orthorhombic SiGe (Fmmm, orthorhombic), (001) in-plane biaxial strain of -0.5% by PBEsol -> volume 22 Å³/atom
TiZr3SSe7 (P3m1), -0.5% biaxial strain in the (0001) plane by rVV10 -> lowest optical phonon at the zone centre (negative if imaginary) 18.33 cm⁻¹
rhombohedral CaCs2S2O8 (R-3m, rhombohedral) by PBEsol -> lowest optical phonon at the zone centre (negative if imaginary) -56.69 cm⁻¹, mean electronic relative permittivity 2.779, long-wavelength refractive index (mean over directions) 1.667, birefringence (extraordinary less ordinary index) -0.008
orthorhombic Sn2MgS2Se (Immm, orthorhombic) by r²SCAN -> density 4.788 g/cm³, mean distance to the nearest neighbour 2.777 Å, lattice constant a 3.999 Å, lattice constant b 5.738 Å, lattice constant c 12.24 Å, mean distance from the Sn site to its 6 nearest neighbours 2.931 Å
triclinic LiS (P-1, triclinic) by r²SCAN -> static dielectric constant 9
orthorhombic NiGe, +1% axial strain in the [001] direction by PET-OMAD-S (machine-learned potential) -> lowest optical phonon at the zone centre (negative if imaginary) 101.4 cm⁻¹
rhombohedral In3ScSe6 (R3, rhombohedral) by HSE06 -> computed smallest direct gap 1.370 eV
rhombohedral PbK2Se2O8 (R-3m, rhombohedral) by PBEsol (remark: without LO-TO splitting) -> highest zone-center phonon frequency 876 cm-1
trigonal AlNb3C2N2 (P3m1, trigonal) by SG4 -> density of states within about 0.2 eV of the Fermi level 0.512 states/eV per atom
monoclinic SnNaH (P21/m, monoclinic) by HSE06 -> lowest optical phonon at the zone centre (negative if imaginary) 84.78 cm⁻¹
alpha-Bi2SeO5 by M06-HF -> computed band gap 10.2 eV
monoclinic La3SrBa2N3O3 (Cm, monoclinic) by PBEsol (remark: doubtful: it relaxed to a cell whose proportions differ from the given one's by over 8%) -> mean electron effective mass 0.87 m_e